Simulation summary

- pristine (0001) facet of Co, ordered monolayer of the alkyne C10H18 (R-C≡CH → RCC* + ½ H2, R = octyl), 5.44 molecules/nm², 2 per cell: optB88-vdW on rev-vdW-DF2 geometries (remark: not checked against measurements; uncertain by about 0.2 μB) adsorbate-induced shift in the spin moment of the FM slab -1.7 μB per molecule